First-principles data

formula	symmetry	case	method	remark	result
ordered Hf0.5Zr0.5O2	Pc	lanthanum–titanium defect pair (La_Zr–Ti_Hf), polar orthorhombic phase, Hf and Zr in alternate (001) planes, charge 0, spin 1/2, about C1 symmetry, nucleus: Ti with 7 O at 1.82 to 2.59 Å, part of the defect, 2.59 Å from the atom with the most spin	r2SCAN on HSE06 geometries	transition-metal guests' couplings missed their lab check; a lower, rearranged state exists; in a test radical the isotropic part was over 25% off the all-electron value	isotropic ⁴⁷Ti hyperfine coupling a 2.75 MHz; axial ⁴⁷Ti hyperfine coupling b (A∥ = a + 2b) 0.21 MHz
bixbyite In2O3	-	nitrogen–titanium defect pair (N_O–Ti_In), charge +3, spin 1/2, on the In site with 6 O at a mean 2.19 Å, about C1 symmetry, nucleus: Ti with 5 O at 1.94 to 2.00 Å and 1 N at 1.97 Å, part of the defect, 1.97 Å from the atom with the most spin	PBEsol on HSE06 geometries	transition-metal guests' couplings missed their lab check	isotropic ⁴⁷Ti hyperfine coupling a 3.24 MHz; axial ⁴⁷Ti hyperfine coupling b (A∥ = a + 2b) 0.37 MHz
rutile TiO2	P42/mnm	Mo on Ti's site, charge -1, spin 3/2, about D2h symmetry, nucleus: Ti with 6 O at 1.90 to 2.01 Å, 2.95 Å from the atom with the most spin, mean of 2 alike	DD-PBE0 on HSE06 geometries	hardly checked against measurements for such a metal; much of the isotropic part may be the PAW potential's error; the orbital term is left out, and may be large	isotropic ⁴⁷Ti hyperfine coupling a -0.39 MHz
zircon-type HfSiO4	-	silicon–titanium defect pair (Si_Hf–Ti_Hf), charge -1, spin 1/2, about Cs symmetry, nucleus: Ti with 7 O at 1.97 to 2.21 Å, part of the defect and with the most spin	DD-PBE0 on HSE06 geometries	transition-metal guests' couplings missed their lab check; much of the isotropic part may be the PAW potential's error; the orbital term is left out, and may be large	isotropic ⁴⁷Ti hyperfine coupling a 44.9 MHz
m-ZrO2	-	gallium–titanium defect pair (Ga_Zr–Ti_Zr), charge 0, spin 1/2, about C1 symmetry, nucleus: Ti with 7 O at 1.85 to 2.48 Å, part of the defect, 1.96 Å from the atom with the most spin	PBEsol on HSE06 geometries	transition-metal guests' couplings missed their lab check; a lower, rearranged state exists; much of the isotropic part may be the PAW potential's error; the orbital term is left out, and may be large	isotropic ⁴⁷Ti hyperfine coupling a 3.37 MHz
antiferrodistortive SrTiO3	-	osmium substituting for titanium (Os_Ti), charge +1, spin 3/2, about C1 symmetry, nucleus: Ti with 6 O at 1.87 to 2.04 Å, 3.93 Å from the atom with the most spin, mean of 3 alike	HSE06	hardly checked against measurements for such a metal; some of the distortion may be the host's own	isotropic ⁴⁷Ti hyperfine coupling a 0.65 MHz; axial ⁴⁷Ti hyperfine coupling b (A∥ = a + 2b) -0.04 MHz